With r2SCAN, we obtain for substitutional Sn on the Al site (Sn_Al) in YPt2Al3 [P-3m1] (1 in 27) a unit cell dimension a of 5.402 Å, a c lattice constant of 4.187 Å, a doped-site bond distance d_avg, averaged over the 8 nearest neighbours of 2.764 Å and a change in average atomic volume of 0.863 %.